Calculated properties

formula, space group, case, theory, remark, formation energy E_f [eV]
Ti3NbN, Pm-3m, "neutral N vacancy, 35-atom cell, from the pure elements", DFT-PBEsol, -, 4.45
tetragonal Cu2HoSi2, I4/mmm, "neutral holmium monovacancy, 25-atom cell, from the pure elements", MS-B86bl, doubtful: it includes the strain energy of another functional's geometry, 3.73
tetragonal Sc5YN6, P4/mmm, "neutral nitrogen monovacancy (site 3 of 4), 48-atom cell, from the pure elements", hybrid DFT (HSE06), doubtful, 3.64
tetragonal Y4MgTe5, I4/m, "neutral boron interstitial, 30-atom cell, from the pure elements", DFT (r2SCAN), -, 1.19
monoclinic MoZnO4, C2/m, "neutral krypton interstitial, 24-atom cell, from the pure elements", DFT (r2SCAN), -, 2.60
tetragonal Ga4Zn3PtSr2, P-4m2, "neutral gallium monovacancy (site 3 of 3), 30-atom cell, from the pure elements", optB88-vdW, doubtful: it includes the strain energy of another functional's geometry, 0.99
cubic Sn4Cu3CaO12, Im-3, "neutral copper monovacancy, 40-atom cell, from the pure elements", DFT (LDA), doubtful: it includes the strain energy of another functional's geometry, 2.23
monoclinic TaZrHf2S8, P2/m, "neutral zirconium-on-hafnium antisite (site 1 of 2), 24-atom cell, from the pure elements", rVV10, -, 0.00
monoclinic Ga6N5As, Cm, "neutral gallium monovacancy (site 2 of 6), 24-atom cell, from the pure elements", DFT (r2SCAN), doubtful: a label or description may not fit the structure that was computed, 2.03
rock-salt ZnO, Fm-3m, "neutral O vacancy, 32-atom cell, Zn-rich", DFT (r2SCAN), -, 1.61
triclinic Sn7Ge3Si4, P1, "neutral silicon monovacancy (site 1 of 4), 42-atom cell, from the pure elements", MACE-MPA-0 (machine-learned potential), doubtful: a label or description may not fit the structure that was computed, -0.42
orthorhombic Cu9Ag, Cmmm, "neutral carbon interstitial, 50-atom cell, Cu-rich", DFT-PBEsol, -, 2.26
tetragonal ordered InP0.25As0.5Sb0.25, I-4, "neutral interstitial arsenic, 32-atom cell, from the pure elements", r²SCAN+D4, doubtful: it includes the strain energy of another functional's geometry, 2.54
In2Al4P5As, P3m1, "neutral Al vacancy (site 3 of 4), 48-atom cell, from the pure elements", r²SCAN+D3(BJ), -, 5.01
hexagonal GeSi5, P-6m2, "neutral oxygen interstitial, 48-atom cell, Si-rich", hybrid DFT (HSE06), -, -2.47
tetragonal Fe2CdO4, I41/amd, "neutral oxygen monovacancy, 28-atom cell, from the pure elements", BLYP, doubtful: it includes the strain energy of another functional's geometry, 2.78
Ta2MoRh9, P4/mmm, "neutral Mo-on-Ta antisite, 48-atom cell, from the pure elements", DFT-PBEsol, -, 1.68
orthorhombic NiVZr, Amm2, "neutral vanadium-on-nickel antisite (next to 2 Ni, 4 V and 6 Zr), 36-atom cell, from the pure elements", DFT-PBEsol, -, 0.76
cubic InCa6O8, Fm-3m, "neutral oxygen monovacancy (6-fold site), 30-atom cell, from the pure elements", SevenNet-0 (machine-learned potential), -, 2.71
rhombohedral WNb2Hf2C5, R3m, "neutral oxygen interstitial, 40-atom cell, from the pure elements", DFT-PBEsol, -, 2.04
tetragonal GaTlLi2Se4, I-4, "neutral gallium-on-thallium antisite, 64-atom cell, from the pure elements", DFT (LDA), doubtful: it includes the strain energy of another functional's geometry, -0.99
tetragonal ordered Mg0.5Zn0.5S, I-42d, "neutral magnesium-on-zinc antisite, 32-atom cell, from the pure elements", SCAN, doubtful: it includes the strain energy of another functional's geometry, -1.43
trigonal Sn2Ir2Zn, P-3m1, "neutral carbon interstitial, 30-atom cell, from the pure elements", hybrid DFT (HSE06), doubtful: it includes the strain energy of another functional's geometry, 2.80
trigonal ordered InP0.5As0.5, P3m1, "neutral indium-on-arsenic antisite, 36-atom cell, from the pure elements", MACE-MPA-0 (machine-learned potential), -, 0.05